First-principles data

transition state 1 of the Sn(OH)-OSnOH + HF2⁻ reaction in water (Sn–O scission, cluster model of SnO) (3 further explicit waters, etchant at 1 mol/L, a path on which the metal first binds the new group; at this point: Sn-F forms and H transfer) was studied in ωB97M-V/SMD//B3LYP-D4, where its Wiberg bond index of the Sn–O bond to the leaving group equals 0.49, its intrinsic atomic orbital partial charge on the central tin atom equals 1.09 e, its IAO charge q(O) of the leaving atom equals -0.87 e and its Wiberg index for the partially formed Sn-F bond equals 0.29.